First-principles data

With PBE0, we obtain for tetragonal spinel ZnMn2O4 an ω_max(Γ) with LO-TO splitting of 744 cm⁻¹.
With r2SCAN0, we obtain for zircon-type NdVO4 an ω_max(Γ) with LO-TO splitting of 1000 cm⁻¹.
With DFT-PBEsol, we obtain for HgCl (space group I4/mmm) an ω_max(Γ) with LO-TO splitting of 280 cm⁻¹.
With DFT (LDA), we obtain for 1T-PtS2 (remark: the same as without the splitting, since it is a metal in LDA) an ω_max(Γ) with LO-TO splitting of 336 cm⁻¹.